{"compound": "TiSi5C6", "space_group": "P3m1", "method": "PET-OMat-S (machine-learned potential)", "lowest zone-center optical phonon frequency (negative if imaginary) [1/cm]": 96.91, "orientation-averaged phonon thermal conductivity at 300 K [W/m-K]": 119.9, "κL (⊥ c, 300 K) [W/m-K]": 160.2, "lattice thermal conductivity parallel to c (300 K) [W/m-K]": 39.32, "average κL at 300 K (isotopically pure) [W/m-K]": 134.1}